Calculated properties

Si: the Si(001) surface with 1 P and 1 H added, and 3 Si removed, structure ff92e6 by PBEsol => energy change from the start -2.55 eV